formula & space group & method & result \\
\hline
Ru$_4$PtGa$_5$ & #123 & r2SCAN & intensity reflection coefficient at 450 nm 46 %; intensity reflection coefficient at 550 nm 40 %; intensity reflection coefficient at 633 nm 36 %; intensity reflection coefficient at 650 nm 36 % \\
ScGaSi & #63 & r2SCAN & real relative permittivity (n² − k²) at 633 nm 0.72; imaginary part of the relative permittivity at 633 nm 22 \\